r²SCAN+rVV10 gives PbCdSiS4 (Fdd2) a mass density of 4.78 g/cm3, a formation energy ΔE_cp relative to the most competing phases of 2 meV/atom and a crystal binding energy relative to isolated atoms of 3.85 eV/atom.
r²SCAN+rVV10 predicts that Hg3TeO6 (Ia-3d) has a mass density of 8.98 g/cm3, a formation energy ΔE_cp relative to the most competing phases of 62 meV/atom and a crystal binding energy relative to isolated atoms of 2.88 eV/atom.
r²SCAN predicts that Sr2AgInP2H2 (Pccm) has a mass density of 4.88 g/cm3, a formation energy ΔE_cp relative to the most competing phases of 57 meV/atom and a crystal binding energy relative to isolated atoms of 3.19 eV/atom.
r²SCAN predicts that Tl4PbBi3 (I4/mcm) has a mass density of 10.68 g/cm3, a formation energy ΔE_cp relative to the most competing phases of 52 meV/atom, a crystal binding energy relative to isolated atoms of 2.22 eV/atom and a DOS at the Fermi level of 0.41 per eV per atom.
r²SCAN predicts that BaPbHf2(BO3)4 (R-3) has a mass density of 6.14 g/cm3, a formation energy ΔE_cp relative to the most competing phases of 2 meV/atom and a crystal binding energy relative to isolated atoms of 6.79 eV/atom.
r²SCAN predicts that half-Heusler ZrCoBi has a mass density of 10.09 g/cm3, a formation energy ΔE_cp relative to the most competing phases of -94 meV/atom and a crystal binding energy relative to isolated atoms of 4.65 eV/atom.
r²SCAN predicts that NbCo (Pm-3m) has a mass density of 8.61 g/cm3, a crystal binding energy relative to isolated atoms of 5.68 eV/atom and a DOS at the Fermi level of 0.368 per eV per atom.
r²SCAN gives Ge2SeS (Pmc2_1) a mass density of 4.54 g/cm3, a formation energy ΔE_cp relative to the most competing phases of 46 meV/atom and a crystal binding energy relative to isolated atoms of 3.53 eV/atom.
r²SCANh predicts that LiBa2Bi (Fm-3m) has a mass density of 5.18 g/cm3 and a formation energy ΔE_cp relative to the most competing phases of 136 meV/atom.
r²SCAN gives CaHo6FeNi8Sb8 (F-43m) a mass density of 8.55 g/cm3, a formation energy ΔE_cp relative to the most competing phases of 61 meV/atom and a DOS at the Fermi level of 0.19 per eV per atom.
r²SCAN+U gives Fe4B6O13 (Cm) a mass density of 3.13 g/cm3 and a formation energy ΔE_cp relative to the most competing phases of 96 meV/atom.
r²SCAN predicts that SrGa2 (strontium digallide) (P6/mmm) has a mass density of 4.90 g/cm3, a crystal binding energy relative to isolated atoms of 3.09 eV/atom and a DOS at the Fermi level of 0.385 per eV per atom.
In experiments on CuAlGeSe4 (tetragonal), the density is 4.75 g/cm³. r²SCAN gives CuAlGeSe4 (I-4) a mass density of 4.85 g/cm3, a formation energy ΔE_cp relative to the most competing phases of -4 meV/atom and a crystal binding energy relative to isolated atoms of 3.64 eV/atom.
vdW-DF-cx gives Ge2Se3 (P6_3/mmc) a mass density of 5.73 g/cm3 and a DOS at the Fermi level of 0.29 per eV per atom.
GGA-PBEsol predicts that TaCrB2 (Amm2) has a mass density of 10.88 g/cm3, a formation energy ΔE_cp relative to the most competing phases of 85 meV/atom and a DOS at the Fermi level of 0.56 per eV per atom.
BEEF-vdW predicts that Ga2BiSb2 (Cmc2_1) has a mass density of 5.89 g/cm3 and a formation energy ΔE_cp relative to the most competing phases of 38 meV/atom.
r²SCAN+D4 predicts that W2Si3As3Se4 (P-6) has a mass density of 6.01 g/cm3 and a formation energy ΔE_cp relative to the most competing phases of 46 meV/atom.
optB86b-vdW predicts that PoTe2 (P-3m1) has a mass density of 7.47 g/cm3, a formation energy ΔE_cp relative to the most competing phases of -4 meV/atom and a DOS at the Fermi level of 0.01 per eV per atom.
r²SCAN+rVV10 predicts that B6As2P (Fddd) has a mass density of 3.70 g/cm3, a formation energy ΔE_cp relative to the most competing phases of 51 meV/atom and a crystal binding energy relative to isolated atoms of 5.48 eV/atom.
r²SCAN gives Mg2CdV2O8 (P21/c) a mass density of 3.47 g/cm3, a formation energy ΔE_cp relative to the most competing phases of 27 meV/atom and a crystal binding energy relative to isolated atoms of 5.36 eV/atom.
r²SCANh gives LaHoTi2O5S2 (I4mm) a mass density of 5.35 g/cm3.
r²SCAN predicts that Ag4Cd3Zn (P4/mmm) has a mass density of 9.67 g/cm3, a formation energy ΔE_cp relative to the most competing phases of 7 meV/atom, a crystal binding energy relative to isolated atoms of 2.08 eV/atom and a DOS at the Fermi level of 0.25 per eV per atom.
r²SCAN+U gives Mn7FeNO17 (P1) a mass density of 4.37 g/cm3 and a formation energy ΔE_cp relative to the most competing phases of 28 meV/atom.
Experimentally, CaO2 (I4/mmm) has a density of 3.23 g/cm³. r²SCAN predicts that CaO2 (calcium dioxide) (Immm) has a mass density of 3.14 g/cm3, a formation energy ΔE_cp relative to the most competing phases of 21 meV/atom and a crystal binding energy relative to isolated atoms of 4.73 eV/atom.